## Al7P5As2 in R3m
LDA results
calculated energy band gap: 1.14 eV

## Ti3Ru in P4/mmm
TPSS results
calculated energy band gap: 0.00 eV

## FeMnO3 in P21/m, at 8 GPa
PBEsol+DMFT results
calculated energy band gap: 1.66 eV

## Y3Sc2SiTe5 in C2/m, -0.8% biaxial strain in the (010) plane
PBEsol results
calculated energy band gap: 0.00 eV

## TaMoIrRh in Pmmm
HSE06 results
calculated energy band gap: 0.00 eV

## Ti6Cd2C in Fm-3m, on the lattice of Ti6Al2C
PBEsol+DMFT results
calculated energy band gap: 0.00 eV

## SmFe2C2 in I4/mmm, +3% biaxial strain in the (100) plane
r²SCAN results
remark: doubtful
calculated energy band gap: 0.00 eV

## GaGeS3 in P-31m
Hartree-Fock results
calculated energy band gap: 8.10 eV

## C24H16S2 in P21/c
DD-r²SCANH results
calculated energy band gap: 3.29 eV

## Cs2AuBi in Cmcm, +3% biaxial strain in the (001) plane, other dimensions held
r²SCAN results
calculated energy band gap: 1.01 eV

## TiSnS2Se2 in C2/m, -0.8% biaxial strain in the (100) plane
rVV10 results
calculated energy band gap: 0.00 eV

## Ta2Co in I4/mcm, +1% biaxial strain in the (110) plane
PBEsol results
calculated energy band gap: 0.00 eV
experiment: unstrained Ta2Co (C16, I4/mcm): band gap = 0 eV (a metal, no gap)